With LAK, we obtain for a neutral vacancy on the yttrium sublattice ($\mathrm{V_{Y}}$) in YFe$_2$GeP (I4mm) (25-site supercell) (remark: doubtful: the average over energy may be far from the value at the Fermi level itself, and can even change the other way) a mean density of states in a window of roughly ±0.4 eV centred on E$_F$ of 0.693 states/eV per atom. With DFT-LDA, we obtain for a neutral phosphorus-on-sulfur antisite defect ($\mathrm{P_{S}}$) in UPS (P4/nmm) (24-site supercell) a mean density of states in a window of roughly ±0.4 eV centred on E$_F$ of 1.706 states/eV per atom, a spin polarisation near the Fermi level of 50.65 %, a net μ$_{spin}$ per cell of 13.81 μ_B and a largest single-site spin moment (m$_{max}$) of 1.537 μ_B. Calculations on substitutional scandium on the zirconium site ($\mathrm{Sc_{Zr}}$) in Zr$_2$AuB$_2$ (Cmmm) (1/12 substitution) with HSE yield a mean density of states in a window of roughly ±0.4 eV centred on E$_F$ of 0.387 states/eV per atom. Calculations on substitutional tin on the gallium site ($\mathrm{Sn_{Ga}}$) in ZrGaAl$_2$ (I4/mmm) (1/9 substitution) with HSE yield a mean density of states in a window of roughly ±0.4 eV centred on E$_F$ of 0.245 states/eV per atom. Calculations on substitutional silver on the titanium site ($\mathrm{Ag_{Ti}}$) in TiMoMn$_4$ (F$\bar{4}$3m) (1/4 substitution) with GGA-PBEsol yield a mean density of states in a window of roughly ±0.4 eV centred on E$_F$ of 1.320 states/eV per atom. With MN15-L, we obtain for a neutral hydrogen interstitial defect ($\mathrm{H_{i}}$) in Ta$_3$TiC$_3$Si (Cm) (24-site supercell) a mean density of states in a window of roughly ±0.4 eV centred on E$_F$ of 0.294 states/eV per atom. Calculations on a neutral vacancy on the vanadium sublattice ($\mathrm{v_{V}}$) (site 2 of 3) in V$_3$SnO$_8$ (P2) (24-site supercell) with r²SCAN yield a mean density of states in a window of roughly ±0.4 eV centred on E$_F$ of 0.063 states/eV per atom, a spin polarisation near the Fermi level of 72.44 %, a net μ$_{spin}$ per cell of 1 μ_B and a largest single-site spin moment (m$_{max}$) of 0.806 μ_B. Calculations on substitutional tungsten on the hafnium site ($\mathrm{W_{Hf}}$) (11-fold site) in Hf$_3$NbAl$_2$ (P$\bar{3}$m1) (1/18 substitution) with r2SCAN+SOC yield a mean density of states in a window of roughly ±0.4 eV centred on E$_F$ of 0.693 states/eV per atom. Calculations on a neutral vacancy on the indium sublattice ($\mathrm{V_{In}}$) in Mg$_2$Ni$_3$In (P6$_3$/mmc) (36-site supercell) with r²SCAN yield a mean density of states in a window of roughly ±0.4 eV centred on E$_F$ of 0.753 states/eV per atom. With HSE, we obtain for a neutral Co vacancy (next to 4 B, 4 Co and 7 Fe) in Fe5Co3B4 (Cm) (36-atom cell) a mean density of states in a window of roughly ±0.4 eV centred on E$_F$ of 0.277 states/eV per atom, a spin polarisation near the Fermi level of -13.94 %, a net μ$_{spin}$ per cell of 52.53 μ_B and a largest single-site spin moment (m$_{max}$) of 3.190 μ_B. With v2-sregTM, we obtain for substitutional cadmium on the copper site ($\mathrm{Cd_{Cu}}$) (site 1 of 2) in AgCu$_2$O$_4$ (P$\bar{1}$) (25% Cd substitution) a mean density of states in a window of roughly ±0.4 eV centred on E$_F$ of 0.322 states/eV per atom. With MS-B86bl, we obtain for substitutional boron on the nitrogen site ($\mathrm{B_{N}}$) (next to 6 V) in Ti$_2$V$_2$CN$_3$ (R$\bar{3}$m) (1/12 substitution) a mean density of states in a window of roughly ±0.4 eV centred on E$_F$ of 0.480 states/eV per atom. Calculations on ordered Sn$_{0.2}$Ge$_{0.8}$ (C2/m) with r2SCAN+rVV10 (remark: doubtful) yield a mean density of states in a window of roughly ±0.4 eV centred on E$_F$ of 0.122 states/eV per atom. Calculations on substitutional cadmium on the gallium site ($\mathrm{Cd_{Ga}}$) (site 3 of 4) in Ga$_4$AlPSb$_4$ (R3m) (1/12 substitution) with r2SCAN+SOC yield a mean density of states in a window of roughly ±0.4 eV centred on E$_F$ of 0.134 states/eV per atom. Calculations on Ni$_6$In$_2$N (Fm$\bar{3}$m) with DFT-LDA (remark: doubtful: the average over energy may be far from the value at the Fermi level itself, and can even change the other way) yield a mean density of states in a window of roughly ±0.4 eV centred on E$_F$ of 0.625 states/eV per atom. Calculations on Ta$_3$Cr$_8$Ga (P3m1) with r2SCAN-L yield a mean density of states in a window of roughly ±0.4 eV centred on E$_F$ of 0.805 states/eV per atom. Calculations on substitutional germanium on the silicon site ($\mathrm{Ge_{Si}}$) (site 2 of 3) in Hf$_2$WSi$_3$C$_6$ (P3m1) (1/9 substitution) with HSE yield a mean density of states in a window of roughly ±0.4 eV centred on E$_F$ of 0.141 states/eV per atom. Calculations on Ti$_5$TaSb$_2$ (P$\bar{4}$m2) with r²SCAN yield a mean density of states in a window of roughly ±0.4 eV centred on E$_F$ of 1.298 states/eV per atom. Calculations on a neutral vacancy on the tin sublattice ($\mathrm{V_{Sn}}$) (site 4 of 4) in ordered Sn$_{0.4}$Ge$_{0.6}$ (Cm) (30-site supercell) with GGA-PBEsol yield a mean density of states in a window of roughly ±0.4 eV centred on E$_F$ of 0.304 states/eV per atom. With GGA-PBEsol, we obtain for substitutional rhenium on the molybdenum site ($\mathrm{Re_{Mo}}$) (site 1 of 2) in delta-molybdenum mononitride (P6$_3$mc) (1/16 substitution) a mean density of states in a window of roughly ±0.4 eV centred on E$_F$ of 0.389 states/eV per atom. Calculations on substitutional chlorine on the oxygen site ($\mathrm{Cl_{O}}$) in BaRu$_2$O$_6$ (P$\bar{3}$1m) (16.7% Cl substitution) with DFT-LDA (remark: doubtful: the average over energy may be far from the value at the Fermi level itself, and can even change the other way) yield a mean density of states in a window of roughly ±0.4 eV centred on E$_F$ of 0.588 states/eV per atom. With r²SCAN, we obtain for a neutral Br-on-Sb antisite in La5Sb3Br (P63/mcm) (36-atom cell) a mean density of states in a window of roughly ±0.4 eV centred on E$_F$ of 0.729 states/eV per atom. Calculations on Nb substituting for Co in delafossite PdCoO2 (R-3m) (25% Nb) with r²SCAN (remark: doubtful: the average over energy may be far from the value at the Fermi level itself, and can even change the other way) yield a mean density of states in a window of roughly ±0.4 eV centred on E$_F$ of 0.330 states/eV per atom. Calculations on a neutral gallium-on-tin antisite defect ($\mathrm{Ga_{Sn}}$) in In$_6$GaSn$_2$ (C2/m) (27-site supercell) with HSE yield a mean density of states in a window of roughly ±0.4 eV centred on E$_F$ of 0.411 states/eV per atom.